{"formula": "Ti2V4TaNbSi8", "sg": "Amm2", "case": "-2.4% uniaxial strain along [100], other dimensions held", "xc": "DFT (LDA)", "calculated band gap [eV]": 0.00}
{"formula": "orthorhombic ordered Zr0.75Ti0.25O2", "sg": "No. 25", "xc": "DFT (LDA)", "calculated band gap [eV]": 2.71}
{"formula": "trigonal ordered SnS0.5Se1.5", "sg": "No. 156", "case": "P = 1.5 GPa", "xc": "hybrid DFT (HSE06)", "calculated band gap [eV]": 1.01}
{"formula": "tetragonal silicon(IV) sulfide", "sg": "No. 122", "case": "(001) in-plane biaxial strain of -0.8%", "xc": "WC", "calculated band gap [eV]": 2.83}
{"formula": "2H-PbI2", "sg": "P-3m1", "case": "-3.6% biaxial strain in the (0001) plane", "xc": "PBEsol+D3(BJ)", "calculated band gap [eV]": 1.96, "experimental value": "unstrained PbI2 (P-3m1): band gap = 2.4 eV"}
{"formula": "trigonal Ga2AlP3", "sg": "No. 156", "xc": "HSE06@PBE", "calculated band gap [eV]": 2.26}
{"formula": "trigonal MgCd2ZnS4", "sg": "No. 156", "xc": "HSE06@PBE", "calculated band gap [eV]": 2.42}
{"formula": "MoTe4Br", "case": "nanosheet, +2% in-plane uniaxial strain perpendicular to the shortest lattice vector", "xc": "DFT (PBE)", "calculated band gap [eV]": 1.00}
{"formula": "cubic PtSnS", "sg": "No. 198", "xc": "DFT (PBEsol)", "calculated band gap [eV]": 0.66}
{"formula": "rhombohedral YGa4N5", "sg": "No. 166", "xc": "DFT (r2SCAN)", "calculated band gap [eV]": 1.15}
{"formula": "orthorhombic Y3TaO7", "sg": "No. 65", "xc": "DFT (PBEsol)", "calculated band gap [eV]": 3.33}
{"formula": "cubic Tl3VSe4", "sg": "No. 217", "case": "(001) in-plane biaxial strain of -4.5%", "xc": "DFT (PBEsol)", "calculated band gap [eV]": 1.20}